| compound | space group | method | remark | computed band gap [eV] |
|---|---|---|---|---|
| W2N3 | Cm | HSE | - | 0.0 |
| Li₂SmErSe₄ | #10 | HSE | 4f levels left out | 2.3 |